| Crystal | Symmetry | Case | Functional | Remark | Substitutional energy [eV] |
|---|---|---|---|---|---|
| Au2Zn2In | #139 | Pb-for-In substitution (PbIn), 1 in every 5 substituted | WC | doubtful: it includes the strain energy of another functional's geometry | 0.07 |